Task: estimate the DFT-r2SCAN result for MnK2F4 (No. 139) (-0.75% [110] uniaxial strain).
Answer: total magnetic moment per atom 0.00 μB per atom

Task: estimate the DFT-r2SCAN result for Fe5BiO8 (R-3m).
Answer: total magnetic moment per atom 0.21 μB per atom

Q: What does DFT-PBEsol give for InAu2Tb (No. 225)?
A: The total magnetic moment per atom is 1.48 μB per atom.

Q: What does DFT-PBEsol give for HfCoNiSi2 (I-4m2)?
A: The total magnetic moment per atom is 0.09 μB per atom.

Q: What does DFT (LDA) give for FeMn5Ge2 (No. 38)?
A: The total magnetic moment per atom is 1.68 μB per atom.

Task: estimate the DFT-PBEsol result for PtNiSi (I-4m2) (on the lattice of PtPdSi).
Answer: total magnetic moment per atom 0.00 μB per atom

Task: estimate the DFT-r2SCAN result for Co2KRb5O5 (No. 8).
Answer: total magnetic moment per atom 0.00 μB per atom

Task: estimate the DFT-PBEsol result for PtFe (No. 166) (ferromagnetic).
Answer: total magnetic moment per atom 1.57 μB per atom
When PtFe (L1_0, P4/mmm) is measured, the saturation moment per atom is 1.7 μB (approximate value, magnetometry).

Q: What does DFT-PBE give for AlVS3 (No. 155)?
A: The total magnetic moment per atom is 0.40 μB per atom.

Task: estimate the WC result for Pt4NiCoRu2 (No. 166).
Answer: total magnetic moment per atom 0.41 μB per atom

Q: What does DFT-PBE give for Mn2HgSi (Pmmm) (on the lattice of Mn2HgGe)?
A: The total magnetic moment per atom is 1.39 μB per atom.

Task: estimate the PBE+U result for In7GdK2 (No. 63).
Answer: total magnetic moment per atom 0.74 μB per atom

Task: estimate the DFT-PBEsol result for Zn6MnV (No. 123) (biaxially strained by -2.4% in the (001) plane) (remark: doubtful).
Answer: total magnetic moment per atom 0.18 μB per atom

Q: What does DFT-PBE give for a 2D sheet of CrOBr (ε_biax = -3% in plane)?
A: The total magnetic moment per atom is 1.00 μB per atom.

Q: What does DFT-PBEsol give for L21 AlAu2Mn?
A: The total magnetic moment per atom is 0.96 μB per atom.
Experimentally, AlAu2Mn (Fm-3m) has a saturation moment per atom of 0.775 μB.

Q: What does DFT (LDA) give for VZrSe4 (No. 7) (+1.6% equibiaxial strain in (001), other strain components zero)?
A: The total magnetic moment per atom is 0.17 μB per atom.